First-principles data

Formula & Symmetry & Case & Theory & Remark & Lowest stable charge state q [e] \\
\hline
monoclinic Al$_7$BN$_8$ & Cm, no. 8 & $\mathrm{C_{B}}$ center, an ordered alloy & hybrid DFT (HSE06) & a further charge may be stable; this method missed its lab check & -2 \\